DFT results

## rhombohedral VTiF$_6$ in R$\bar{3}$, no. 148, for T = 600 K
r²SCAN+U results
cubic forces at classical thermal displacements percent of harmonic: 29
four phonon percent of heat carrying phonons scattering: 24
tunnelling percent of conductivity: 19

## rhombohedral ScKSeS in R3m, no. 160, for T = 600 K
r2SCAN results
cubic forces at classical thermal displacements percent of harmonic: 27
four phonon percent of heat carrying phonons scattering: 13
tunnelling percent of conductivity: 8

## rhombohedral Sn$_2$TeAt$_2$ in R$\bar{3}$m, no. 166, for T = 300 K
r²SCAN+rVV10 results
cubic forces at classical thermal displacements percent of harmonic: 26
four phonon percent of heat carrying phonons scattering: 12
tunnelling percent of conductivity: 13

## tetragonal digallium triselenide in I4$_1$md, no. 109, for T = 300 K
r²SCAN+rVV10 results
cubic forces at classical thermal displacements percent of harmonic: 19
four phonon percent of heat carrying phonons scattering: 24
tunnelling percent of conductivity: 3

## monoclinic LaLiS$_2$ in P2$_1$/c, no. 14, for T = 300 K
r2SCAN results
cubic forces at classical thermal displacements percent of harmonic: 19
four phonon percent of heat carrying phonons scattering: 7
tunnelling percent of conductivity: 17

## WSb2O6 in P21, at 600 K
r2SCAN results
cubic forces at classical thermal displacements percent of harmonic: 20
four phonon percent of heat carrying phonons scattering: 15
tunnelling percent of conductivity: 38

## ReTeS in F-43m, at 300 K
r2SCAN results
cubic forces at classical thermal displacements percent of harmonic: 12
four phonon percent of heat carrying phonons scattering: 2
tunnelling percent of conductivity: 1

## orthorhombic calcium selenite in Pnma, no. 62, for T = 300 K
r2SCAN results
cubic forces at classical thermal displacements percent of harmonic: 16
four phonon percent of heat carrying phonons scattering: 6
tunnelling percent of conductivity: 7

## spinel MgY$_2$Te$_4$, for T = 300 K
r²SCAN+rVV10 results
cubic forces at classical thermal displacements percent of harmonic: 21
four phonon percent of heat carrying phonons scattering: 12
tunnelling percent of conductivity: 4

## monoclinic tungstic oxide in P2$_1$/c, no. 14, for T = 300 K
r2SCAN results
cubic forces at classical thermal displacements percent of harmonic: 13
four phonon percent of heat carrying phonons scattering: 7
tunnelling percent of conductivity: 6

## Nd2MoO4(SeO3)2 in P-1, at 600 K
r2SCAN results
cubic forces at classical thermal displacements percent of harmonic: 21
four phonon percent of heat carrying phonons scattering: 17
tunnelling percent of conductivity: 30

## tetragonal ZGP in P$\bar{4}$m2, no. 115, for T = 600 K
r2SCAN results
cubic forces at classical thermal displacements percent of harmonic: 22
four phonon percent of heat carrying phonons scattering: 21
tunnelling percent of conductivity: 0.00

## double perovskite CaBa$_2$TeO$_6$, for T = 300 K
r2SCAN results
cubic forces at classical thermal displacements percent of harmonic: 14
four phonon percent of heat carrying phonons scattering: 32
tunnelling percent of conductivity: 7

## α-niobyl phosphate, for T = 600 K
r2SCAN results
cubic forces at classical thermal displacements percent of harmonic: 18
four phonon percent of heat carrying phonons scattering: 24
tunnelling percent of conductivity: 9

## monoclinic SnNa$_3$Si$_3$O$_9$F in C2/m, no. 12, for T = 300 K
r2SCAN results
cubic forces at classical thermal displacements percent of harmonic: 15
four phonon percent of heat carrying phonons scattering: 23
tunnelling percent of conductivity: 23

## orthorhombic Y$_2$BaGeN$_4$ in Cmcm, no. 63, for T = 300 K
r2SCAN results
cubic forces at classical thermal displacements percent of harmonic: 15
four phonon percent of heat carrying phonons scattering: 6
tunnelling percent of conductivity: 4

## rhombohedral manganese bismuth telluride in R$\bar{3}$m, no. 166, for T = 300 K
r²SCAN+rVV10 results
cubic forces at classical thermal displacements percent of harmonic: 22
four phonon percent of heat carrying phonons scattering: 9
tunnelling percent of conductivity: 10

## tetragonal YTeF in P4/nmm, no. 129, for T = 300 K
r²SCAN+rVV10 results
cubic forces at classical thermal displacements percent of harmonic: 15
four phonon percent of heat carrying phonons scattering: 10
tunnelling percent of conductivity: 11

## tetragonal Ga$_3$Rb in I$\bar{4}$m2, no. 119, for T = 300 K
r2SCAN results
cubic forces at classical thermal displacements percent of harmonic: 21
four phonon percent of heat carrying phonons scattering: 8
tunnelling percent of conductivity: 10

## tetragonal NbLaNaKO$_5$ in P4/nmm, no. 129, for T = 300 K
r2SCAN results
cubic forces at classical thermal displacements percent of harmonic: 16
four phonon percent of heat carrying phonons scattering: 12
tunnelling percent of conductivity: 13

## Ba2P2O7 in Pnma, at 600 K
r2SCAN results
cubic forces at classical thermal displacements percent of harmonic: 20
four phonon percent of heat carrying phonons scattering: 21
tunnelling percent of conductivity: 40

## orthorhombic MnBiS$_2$Cl in Pnma, no. 62, for T = 300 K
r2SCAN results
cubic forces at classical thermal displacements percent of harmonic: 18
four phonon percent of heat carrying phonons scattering: 9
tunnelling percent of conductivity: 16

## triclinic Sr$_3$Si$_2$B$_6$O$_{16}$ in P$\bar{1}$, no. 2, for T = 300 K
r2SCAN results
cubic forces at classical thermal displacements percent of harmonic: 12
four phonon percent of heat carrying phonons scattering: 6
tunnelling percent of conductivity: 8

## LuCu2O4 in C2/c, at 300 K
r2SCAN results
cubic forces at classical thermal displacements percent of harmonic: 16
four phonon percent of heat carrying phonons scattering: 3
tunnelling percent of conductivity: 2